Computed values

Within r²SCAN+D3(BJ), Mo2S2SeTe (P3m1, trigonal) is found to have a cell length a of 3.290 Å and a unit-cell edge length c of 12.96 Å. Within GGA-PBE, a thin (11-20)-oriented layer of MgBi (about 9 Å thick) is found to have a work function φ of 3.61 eV. A Sb dopant on an As site (Sb_As) in GaAs (1 in 16) was studied in PET-OMat-S+D3(BJ) (machine-learned potential), where its ΔE_sub equals 0.57 eV. A neutral Ga vacancy (site 1 of 2) in γ-GaSe (R3m) (under +2% of biaxial strain in the (0001) plane, 64-atom cell, Se-rich) was studied in r²SCAN+D3(BJ)-ATM (remark: doubtful: it includes the strain energy of another functional's geometry), where its ΔE_f equals 1.42 eV. Within GGA-PBEsol, a Mn dopant on a Fe site (Mn_Fe) (next to 4 Co, 4 Ni and 4 Pd) in Fe3CoPd4Ni4 (Pmm2, orthorhombic) (8.33% Mn) is found to have a cell length a of 3.630 Å, a b-axis length of 3.636 Å, a unit-cell edge length c of 11.10 Å, a mean distance between the dopant and its 12 nearest neighbours of 2.583 Å and a volume change per atom of 0.317 %. ZrScAgHg5 (Amm2, orthorhombic) was studied in r2SCAN meta-GGA, where its formation enthalpy equals -0.19 eV atom⁻¹. Within HSE06 hybrid DFT, CdMgTe2 (P3m1, trigonal) is found to have a calculated largest energy gap near the Fermi level of 2.254 eV and a calculated energy gap between occupied and unoccupied states of 2.254 eV. Within GGA-PBE, the (11-20) surface of CuPt-ordered InGaSb2 (R3m) (6.8 Å film) is found to have an electron affinity (EA) of 4.42 eV. Within GGA-PBEsol, PtCo3 (Cmmm, orthorhombic) is found to have a magnetic moment per atom of 1.35 Bohr magnetons per atom. Within optB88-vdW, a neutral Zr vacancy in ZrTi2N3 (P-3m1) (24-atom cell) is found to have a DOS near E_F (about ±0.4 eV) of 0.363 states/eV per atom. Within GGA-PBE, a (001) slab of cattierite (CoS2) (5.4 Å film) (remark: doubtful: it includes the strain energy of another functional's geometry) is found to have a γ_surf of 0.58 J m-2. Within GGA-PBEsol, Sc2GaN3 (Cmc21, orthorhombic) is found to have a volumetric mass density of 4.491 g/cm3, a mean distance to the closest neighbouring atom of 2.003 Å, a cell length a of 10.73 Å, a b-axis length of 6.191 Å, a unit-cell edge length c of 4.489 Å and a mean separation ⟨d⟩ between gallium and its 4 closest neighbors of 2.005 Å. Within GGA-PBE, Ge5SSeTe3 (Cm, monoclinic) is found to have a calculated electronic band gap of 0.60 eV. ScMg2 (I41/amd, tetragonal) was studied in r2SCAN meta-GGA, where its DOS near E_F (about ±0.4 eV) equals 0.759 states/eV per atom. Ga2AlAs3 (Pm, monoclinic) was studied in r2SCAN meta-GGA, where its reciprocal of the direction-averaged inverse hole effective mass equals 0.168 m₀. A (11-20) slab of delta-WN (8.5 Å film) was studied in GGA-PBEsol, where its γ_surf equals 2.06 J m-2.